First-principles data

When Al-site Si at the commensurate Al3Sc(111)/TiN(111) heterointerface, Ti-terminated on the TiN side (substitutional on Al (1.1 Å from the interface plane, one solute per 0.87 nm²), 1:4 commensurate cells, misorientation 0°, TiN strains -3.4% and -3.4%) is calculated with r²SCAN (remark: not checked against measurements; an idealized interface, with no sites tried inside the TiN), the segregation energy E_seg (zero: solute substituting in bulk Al3Sc, negative: bound) is -0.37 eV.
We ran r²SCAN on Si substituting for Al at the Σ5 (210)[001] symmetric tilt grain boundary in L12 Al3Sc (one solute atom per 1.12 nm²) (remark: not checked against measurements) and found that its minimum segregation energy over all sites, relative to a substitutional site in bulk Al3Sc (negative if bound) is -0.52 eV.
We ran r²SCAN on Cl_Sc at the Al3Sc(111)/α-quartz SiO2(0001) coincidence interface with O-terminated SiO2 (substitutional on Sc (0.8 Å from the interface plane, one solute per 0.87 nm²), 3:4 commensurate cells, misorientation 30°, SiO2 strains 1.7% and 1.7%) (remark: not checked against measurements; an idealized interface, with no sites tried inside the SiO2; the partner has distorted; a lower structure may exist; the solute relaxes over 1 Å off that site) and found that its segregation energy E_seg (zero: solute substituting in bulk Al3Sc, negative: bound) is -3.62 eV.